First-principles data

harmonic transition-state theory on RPBE//rev-vdW-DF2 gives cleavage of hydrogen from surface-bound CH3CH2C, with CH3CHC and H both staying adsorbed, on C54-TiSi2(111) terminated by silicon a log10 of the forward rate constant in s⁻¹ at 200 °C of 6.2, a log10 of the forward rate constant in s⁻¹ at 300 °C of 7.3, a log10 of the forward rate constant in s⁻¹ at 400 °C of 8.1 and a lg(k_rev/s⁻¹) at 300 °C, site-normalised, unit coverages of 8.5.
transition-state theory on rev-vdW-DF2//r²SCAN+rVV10 gives MoCl5 adsorbed on a full inhibitor layer of acetylacetone (enol) (bound by Hacac → C5H7O2* + ½ H2; 3.4 per nm²), less one molecule per cell, on clean (100)-oriented TiN surface (1.78 nm² cell) (remark: not checked against measurements; with estimated vibrations) an Arrhenius activation energy for molecular desorption (400 °C) of 2.46 eV, a log10 of the rate constant for non-dissociative desorption in s⁻¹ at 250 °C of -4.4, a log10 of the rate constant for non-dissociative desorption in s⁻¹ at 400 °C of 0.9 and a log10 of the rate constant for non-dissociative desorption in s⁻¹ at 550 °C of 4.2.
transition-state theory on HSE06-D3(BJ)//r²SCAN+rVV10 predicts that bis(ethylcyclopentadienyl)ruthenium adsorbed on a full inhibitor layer of acetylacetone (enol) (bound by Hacac + NH2* → C5H7O2* + NH3; 3.4 per nm²) on a-Si3N4 surface bearing 4.3 NH2 groups and 4.3 NH groups per nm² (1.16 nm² cell, gas at 10 Pa) (remark: not checked against measurements; one patch of a glass that a learned potential made; the slab has a lower form; with estimated vibrations) has a log10 of the equilibrium fractional coverage by the intact molecule at 250 °C, ignoring reactions of -7.8.
PBEsol ΔSCF on r²SCAN+rVV10 geometries gives a surface O atom (bonded to 3 Sn; 2.2 Å below the surface's top heavy atom; one of 6 alike) of hydroxylated rutile SnO2(110), with 4.7 terminal OH and 4.7 bridging OH per nm² (remark: its lab check passed, but had no case like this) an O 1s XPS binding energy on the vacuum scale with single-line experimental calibration of 535.96 eV and an O 1s core-level shift with respect to the substrate line of 0.02 eV.